Computed values

[r2SCAN+rVV10] Ga3CuSe5 (space group C222): total magnetic moment per atom = 0.00 μB/atom
[DFT-r2SCAN] KBa3Ge2Ta2O12 (space group Pn-3m): total magnetic moment per atom = 0.00 μB/atom
[DFT-r2SCAN] Au2TaTi2HfN2 (space group P21/m): total magnetic moment per atom = 0.00 μB/atom
[DFT-r2SCAN] CaZnGe2N4 (space group I-4): total magnetic moment per atom = 0.00 μB/atom
[DFT-r2SCAN] Zn8Au24Th4Ba11Cs (space group P6mm): total magnetic moment per atom = 0.00 μB/atom
[DFT-HSE06] CdCaSi2P4 (space group Pc): total magnetic moment per atom = 0.00 μB/atom
[DFT-HSE06] CaAlSnN3 (space group Pmn21): total magnetic moment per atom = 0.00 μB/atom
[DFT-r2SCAN] Hf2Sc2BaN5 (space group R-3m): total magnetic moment per atom = 0.00 μB/atom
[DFT-r2SCAN] PaCo2Al (space group Fm-3m): total magnetic moment per atom = 0.51 μB/atom
[DFT-r2SCAN] Tl2PuO4 (space group Pbam) (remark: the magnetic order is undecided): total magnetic moment per atom = 0.29 μB/atom
[r2SCAN+rVV10] BiGa2Sb (space group I-42d): total magnetic moment per atom = 0.00 μB/atom
[DFT-r2SCAN] MgZn2Mo2O9 (space group P21/m): total magnetic moment per atom = 0.00 μB/atom